Compound; Symmetry; System; Functional; Remark; Result
beta-silicon nitride; -; vacancy–germanium complex (V_N–Ge_Si), charge +3, on the N site with 3 Si at 1.73 Å; r2SCAN; such values missed their lab check; "initial-state N 1s binding-energy shift from the perfect crystal (one atom 2.0 Å from the defect's centre) 2.49 eV; initial-state N 1s binding-energy shift from the perfect crystal (mean over 2 atoms 2.1 Å from the defect's centre) 2.20 eV; initial-state N 1s binding-energy shift from the perfect crystal (mean over 2 atoms 3.0 Å from the defect's centre, the lower in value of 2 sorts there) 1.66 eV; initial-state N 1s binding-energy shift from the perfect crystal (one atom 3.0 Å from the defect's centre, the higher in value of 2 sorts there) 2.29 eV; initial-state N 1s binding-energy shift from the perfect crystal (one atom 3.4 Å from the defect's centre) 1.99 eV; initial-state N 1s binding-energy shift from the perfect crystal (one atom 3.7 Å from the defect's centre) 1.66 eV"
wurtzite GaN; P63mc; Sc on Ga's site next to interstitial Li, charge +1; r2SCAN; such values missed their lab check; "initial-state N 1s binding-energy shift from the perfect crystal (one atom 0.1 Å from the defect's centre) 0.15 eV; initial-state N 1s binding-energy shift from the perfect crystal (one atom 3.1 Å from the defect's centre) 0.52 eV; initial-state N 1s binding-energy shift from the perfect crystal (mean over 2 atoms 3.2 Å from the defect's centre) 0.59 eV; initial-state N 1s binding-energy shift from the perfect crystal (mean over 3 atoms 3.3 Å from the defect's centre) -0.11 eV; initial-state N 1s binding-energy shift from the perfect crystal (one atom 4.4 Å from the defect's centre) 0.54 eV"